Calculated properties

- Mo3 Nb2 [P4/mmm, #123], neutral Mo-site vacancy (site 4 of 4), 40-site supercell: DFT-PBEsol electronic DOS in a window of about ±0.4 eV centered on the Fermi energy 0.686 states/eV per atom
- Ba3 Bi1 O9 Sn2 [P-3m1, #164], neutral Ba-site vacancy (site 2 of 2), 30-site supercell: DFT-PBEsol (remark: doubtful: the average over energy may be far from the value at the Fermi level itself, and can even change the other way) electronic DOS in a window of about ±0.4 eV centered on the Fermi energy 0.305 states/eV per atom
- CuAu-type NbIr: hybrid DFT (HSE06) electronic DOS in a window of about ±0.4 eV centered on the Fermi energy 0.691 states/eV per atom
- W2Ir9Ni [P4/mmm], neutral W vacancy, 48-atom cell: DFT (r2SCAN) electronic DOS in a window of about ±0.4 eV centered on the Fermi energy 0.812 states/eV per atom
- Ir2 Pd1 Y3 [Cmmm, #65], neutral Ir-site vacancy, 24-site supercell: DFT (r2SCAN) electronic DOS in a window of about ±0.4 eV centered on the Fermi energy 0.466 states/eV per atom
- Ba2AgSn2 [C2/m]: DFT-PBEsol electronic DOS in a window of about ±0.4 eV centered on the Fermi energy 0.583 states/eV per atom
- Zr4NiCu [I422], Nb substituting for Zr, 1 in 16: DFT-PBEsol electronic DOS in a window of about ±0.4 eV centered on the Fermi energy 1.136 states/eV per atom
- Sc2ZnAl [P4/mmm], Y substituting for Sc, 25% Y: hybrid DFT (HSE06) electronic DOS in a window of about ±0.4 eV centered on the Fermi energy 0.428 states/eV per atom
- P2 Ru4 Y1 [P4₂/mnm, #136], Cu at the Ru position, 1/16 substitution: vdW-DF2 electronic DOS in a window of about ±0.4 eV centered on the Fermi energy 0.762 states/eV per atom
- MnGaGe [P4/nmm], Zr substituting for Mn, 12.5% Zr: DFT (r2SCAN) electronic DOS in a window of about ±0.4 eV centered on the Fermi energy 0.453 states/eV per atom, near-E_F spin polarization -15.87 %, net magnetic moment of the simulation cell (spin only) 21.85 Bohr magnetons, max. atomic spin moment m_s 3.409 Bohr magnetons
- Hf2 Se7 Te1 [Pm, #6]: DFT (LDA) electronic DOS in a window of about ±0.4 eV centered on the Fermi energy 0.186 states/eV per atom
- NpAu2Si2 [I4/mmm], neutral Au-on-Si antisite, 25-atom cell: DFT-PBEsol electronic DOS in a window of about ±0.4 eV centered on the Fermi energy 1.490 states/eV per atom, near-E_F spin polarization 78.43 %, net magnetic moment of the simulation cell (spin only) 19.39 Bohr magnetons, max. atomic spin moment m_s 3.726 Bohr magnetons
- Al8 Cu1 Mo1 Ta1 [Cm, #8], neutral Cu-on-Al antisite defect (next to 7 Al, 3 Cu and 2 Mo), 33-site supercell: hybrid DFT (HSE06) (remark: doubtful: the average over energy may be far from the value at the Fermi level itself, and can even change the other way) electronic DOS in a window of about ±0.4 eV centered on the Fermi energy 0.197 states/eV per atom
- ScZrN2 [P4/mmm]: hybrid DFT (HSE06) (remark: doubtful) electronic DOS in a window of about ±0.4 eV centered on the Fermi energy 0.194 states/eV per atom
- Mn2AuN [R-3m], neutral Au vacancy, 28-atom cell: DFT-PBEsol electronic DOS in a window of about ±0.4 eV centered on the Fermi energy 0.630 states/eV per atom, near-E_F spin polarization -36.27 %, net magnetic moment of the simulation cell (spin only) 32.09 Bohr magnetons, max. atomic spin moment m_s 2.192 Bohr magnetons
- HfTi5N6 [P4/mmm]: SOGGA electronic DOS in a window of about ±0.4 eV centered on the Fermi energy 0.409 states/eV per atom
- C1 Cr2 La1 Si2 [P4/mmm, #123]: hybrid DFT (HSE06) electronic DOS in a window of about ±0.4 eV centered on the Fermi energy 0.356 states/eV per atom, near-E_F spin polarization -3.20 %, max. atomic spin moment m_s 1.842 Bohr magnetons
- C7 Mo3 Nb2 W2 [P3m1, #156]: SCAN+rVV10 electronic DOS in a window of about ±0.4 eV centered on the Fermi energy 0.352 states/eV per atom
- L12 TiCo₃ [Pm-3m, #221], Ta at the Ti position, 1/8 substitution: DFT-PBEsol electronic DOS in a window of about ±0.4 eV centered on the Fermi energy 1.335 states/eV per atom, near-E_F spin polarization -10.38 %, net magnetic moment of the simulation cell (spin only) 3.978 Bohr magnetons, max. atomic spin moment m_s 0.226 Bohr magnetons
- Mo2 Nb1 Se6 [Cm, #8]: vdW-DF2 electronic DOS in a window of about ±0.4 eV centered on the Fermi energy 0.435 states/eV per atom
- Co1 Mn3 [P6₃/mmc, #194], Fe at the Mn position, 1/18 substitution: DFT (r2SCAN) electronic DOS in a window of about ±0.4 eV centered on the Fermi energy 1.039 states/eV per atom
- Au1 Ga1 Ti1 Zn1 [Pmmm, #47]: BEEF-vdW electronic DOS in a window of about ±0.4 eV centered on the Fermi energy 0.622 states/eV per atom
- Sc2ZrS3 [P63/mmc]: N12 electronic DOS in a window of about ±0.4 eV centered on the Fermi energy 0.486 states/eV per atom
- delta′-Ti₂N [I4₁/amd, #141], F at the N position, 1/10 substitution: r2SCAN+SOC electronic DOS in a window of about ±0.4 eV centered on the Fermi energy 0.516 states/eV per atom
- Pt1 Se4 Sn1 [P-3m1, #164], W at the Sn position, 1/4 substitution: r2SCAN+rVV10 electronic DOS in a window of about ±0.4 eV centered on the Fermi energy 0.284 states/eV per atom
- Ca1 P2 Pd4 [P4₂/mnm, #136]: MS-B86bl electronic DOS in a window of about ±0.4 eV centered on the Fermi energy 0.496 states/eV per atom
- N4 Ti1 Zr3 [Cmmm, #65]: hybrid DFT (HSE06) electronic DOS in a window of about ±0.4 eV centered on the Fermi energy 0.310 states/eV per atom
- WMn2 [P63/mmc], Co substituting for Mn (site 1 of 2), 12.5% Co: DFT-PBEsol electronic DOS in a window of about ±0.4 eV centered on the Fermi energy 1.087 states/eV per atom
- Ca3 Ga4 Pt4 [I-42m, #121], neutral Ca-site vacancy (site 1 of 2), 33-site supercell: DFT-PBEsol electronic DOS in a window of about ±0.4 eV centered on the Fermi energy 0.396 states/eV per atom
- L12 TiRh₃, Cu at the Rh position, 4.17% Cu doping: hybrid DFT (HSE06) electronic DOS in a window of about ±0.4 eV centered on the Fermi energy 0.545 states/eV per atom
- Al1 Ti3 [I4/mmm, #139], Zn at the Al position, 1/9 substitution: r2SCAN+SOC electronic DOS in a window of about ±0.4 eV centered on the Fermi energy 0.992 states/eV per atom
- Ge2 Ir1 Pd1 [Pmn2₁, #31], neutral B interstitial, 32-site supercell: hybrid DFT (HSE06) electronic DOS in a window of about ±0.4 eV centered on the Fermi energy 0.230 states/eV per atom